Simulation summary

Formula	System	Theory	Remark	+1/0 trap level above the valence band edge of amorphous In2O3 [eV]
an O vacancy near the interface of amorphous HfO2 on amorphous In2O3	6.5 Å into the amorphous In2O3 from interface 1	TASK	one site in one model; a metastable level in HSE06; the glass itself may hold the carrier; the same calculation in HSE06 missed its lab check	1.76